DFT results

crystal; system; theory; remark; result
bare Al(111); "Ga atom (in C2H6Ga; bonded to 2 C, and to 3 Al of the surface) of the adsorbed product of the step GaMe3 → GaMe2* + Me*, coverage 0.91 per nm²"; r²SCAN+rVV10; the product may have lower forms; "gallium–carbon bond length 1.99 Å; length of the shortest bond from gallium to surface aluminum 2.73 Å; longest Ga–Al(surf) bond length 2.81 Å; vertical position with respect to the top non-H surface atom prior to adsorption 2.2 Å"
bare Cu2O(111); "Ga atom (in C2H6Ga; bonded to 2 C, and to 2 O of the surface) of reacted GaMe3 (split into C2H6Ga (on O) and CH3O (with O from the slab, with no bond to the surface)), coverage 0.81 per nm²"; r²SCAN+rVV10; "another termination may be more stable; the surface is metastable, as it has a lower form; includes a rearrangement of the slab; other products may be lower"; "gallium–carbon bond length 1.96 Å; length of the shortest bond from gallium to surface oxygen 1.97 Å; longest Ga–O(surf) bond length 1.98 Å; vertical position with respect to the top non-H surface atom prior to adsorption 1.6 Å"